We ran PBE on SrMg₂CaH₈ in P-3m1 and found that its calculated smallest direct gap is 2.521 eV.